DFT results

r2SCAN meta-GGA run on C substituting for O together with added H near the amorphous SiO₂/amorphous InGaZnO₄ interface (structural model 2), 1.7 Å deep in a-SiO₂, measured from interface 1 (remark: one site in one model; the passivant doesn't stay bonded at the defect; includes a wider rearrangement of the stack; not checked against measurements) finished: Eb(H) at EF = EV of a-InGaZnO₄ (vs. free H atom, Eb > 0 means bound) = 3.96 eV
PBEsol + Boltzmann transport with a constant relaxation time run on Ge1 Ru1 Ti1 in Ima2, r²SCAN meta-GGA geometry, axes labelled b, a, c from longest to shortest (remark: the same calculation in r2SCAN missed its lab check on Hall coefficients for a constant mean free path; so anisotropic that a polycrystal's value can lie far from the mean) finished: normal Hall coefficient at 295 K (low field along a, negative for n-type conduction) = -8.20 ×10⁻¹⁰ m³/C, 295 K ordinary Hall coeff. (low field, B along b, − for electrons, + for holes) = 8.99 ×10⁻¹⁰ m³/C, ordinary part of the weak-field Hall coefficient at 295 K for H//c (RH < 0 if electron-like) = -6.81 ×10⁻¹⁰ m³/C, directionally averaged low-field Hall coefficient R0 at T = 295 K = -2.01 ×10⁻¹⁰ m³/C
detailed balance with unit sticking on optB88-vdW//rev-vdW-DF2 run on SiH3CH3 adsorbed on Co/Si-terminated CoSi(100) (remark: the same calculation in rev-vdW-DF2 missed its lab check on binding energies) finished: log10 of the rate constant for desorption in s⁻¹ at 200 °C = 5.0, log10 of the rate constant for desorption in s⁻¹ at 300 °C = 7.0, log10 of the rate constant for desorption in s⁻¹ at 400 °C = 8.3
r2SCAN meta-GGA run on polar o-phase ZrO₂ (Pca2_1) doped with Ca on 3.12% of cation sites, with 1.56% of the O sites vacant for charge compensation and a further 1.56% vacant uncompensated, zero stress, single Zr₃₁CaO₆₂ SQS, single domain, axis 1 ∥ long axis, axis 3 ∥ P (fluorite reference) (remark: not checked against measurements) finished: piezoelectric modulus e33 = -1.39 C/m², piezoelectric modulus e31 = -1.35 C/m², piezoelectric modulus e32 = -1.68 C/m², piezoelectric modulus e15 = -0.19 C/m², piezoelectric modulus e24 = 0.73 C/m²
PBE0-D3(BJ)/SMD//B3LYP-D4 run on the aqueous cleavage of the Si-O bond of Si(OH)F2-OSiH3 (a cluster model of SiO2) by H2O2 (keeping its O-O bond), 3 further explicit waters, etchant at 1 mol/L, associative path (remark: this method missed its lab check) finished: ΔG of the reactant complex vs. separated reactants (25 °C) = 22.6 kJ/mol, G(TS1) − G(separated reactants) for Si–O bond formation with H transfer at 25 °C = 43.4 kJ/mol, Gibbs free energy of the first intermediate (adduct) relative to the separated reactants at 25 °C = 40.6 kJ/mol, relative free energy of the second transition structure (H transfer) at 25 °C, with the sum of the isolated reactants set to zero = 64.8 kJ/mol, ΔG(IM2) relative to isolated reactants (adduct, T = 25 °C) = 66.3 kJ/mol, G(TS3, Si-O breaking) − ΣG(isolated reactants) at 25 °C = 71.9 kJ/mol
harmonic transition-state theory on optB88-vdW//rev-vdW-DF2 run on the reaction cyclo[C(CCH2)CHCHCHCH]* → cyclo[C(C)CHCHCHCH]* + CH2* on Ni-terminated δ-Ni2Si(100) (axes b < a < c) (remark: the same calculation in rev-vdW-DF2 missed its lab check on barriers) finished: log₁₀ of the forward rate constant kf (s⁻¹) at 200 °C = -1.1, log₁₀ of the forward rate constant kf (s⁻¹) at 300 °C = 1.3, log₁₀ of the forward rate constant kf (s⁻¹) at 400 °C = 3.0, log10(k_rev/s⁻¹) at 300 °C, per site at unit coverages = 8.1, log10 of the fraction of gas-phase collisions with the surface that lead to reaction at 300 °C = 0.0
r2SCAN+rVV10 run on Ir(111), with a quarter layer of O in fcc hollows (2×2), band of the symmetric Ir-O stretch of O bonded to three Ir (4 modes per cell), cell area 1.0 nm² (remark: such values missed their lab check in r2SCAN+rVV10) finished: intensity-weighted harmonic frequency ΣI_iω_i/ΣI_i = 538 cm-1
HSE06-D3(BJ)//r2SCAN+rVV10 run on amorphous HfO₂ with 6.7 OH per 100 Å² of surface, reaction aniline → aniline* (which only swaps a proton with the surface), 1.19 nm² supercell (remark: not checked against measurements; one patch of a glass that a learned potential made; other bonds change too; the step only swaps a proton, and leaves the molecule whole) finished: ΔE_rxn (separated reactants → adsorbed products) = -1.51 eV